First-principles data

Crystal & Space group & Method & Result \\
\hline
monoclinic Y$_{6}$Sb$_{5}$Te & C2/m, monoclinic & r2SCAN+rVV10 & energy of formation -1.47 eV per atom \\
monoclinic Pt$_{5}$Si & C2/m, monoclinic & r2SCAN & elastic constant (C44) 90.4 GPa; elastic constant (C55) 33.5 GPa; elastic constant (C66) 77.6 GPa; elastic constant (C15) 10.3 GPa; elastic constant (C25) -7.8 GPa; elastic constant (C35) 4.0 GPa \\